Simulation summary

Q: What does WC give for TiAu4Zn3 (space group Cmmm)?
A: The calculated bandgap is 0.00 eV.

Task: estimate the HSE12 result for the Co2P2O7 (110) surface (space group C2/m, #12) (10.0 Å slab).
Answer: calculated bandgap 5.54 eV